r²SCAN molecular dynamics predicts that one impact of a neutral 50 eV Ar atom on clean (110)-oriented tungsten surface (polar angle 30° from the surface normal, flight line 0.55 Å from W at the top and 0.63 Å from W 2.1 Å down from the top, slab temperature 0 K, depth = distance below the highest host atom, negative if above) (remark: one trajectory, not a mean) has a distance from the projectile to the nearest atom at 24.4 fs of 1.38 angstrom, a distance from the projectile to the nearest atom at 30.1 fs of 1.83 angstrom, a distance from the projectile to the nearest atom at 41.4 fs of 2.57 angstrom, a distance from the projectile to the nearest atom at 52.2 fs of 3.21 angstrom, a distance from the projectile to the nearest atom at 57.7 fs of 3.66 angstrom and a distance from the projectile to the nearest atom at 68.5 fs of 4.63 angstrom.

r²SCAN molecular dynamics predicts that one impact of a neutral 35 eV Ar atom on Si(100)-2×1 fully covered by Br-Si-Si-Br dimers (θ_in = 0°, aimed 0.1 Å from the topmost atom, here Br, along a line 0.10 Å from Br 2.1 Å above the top and 0.70 Å from Si in the top level, surface at 0 K, depth below the host's top atom, negative if above) (remark: one trajectory, not a mean) has a distance from the projectile to the nearest atom at 39 fs of 3.04 angstrom and a distance from the projectile to the nearest atom at 51.3 fs of 4.19 angstrom.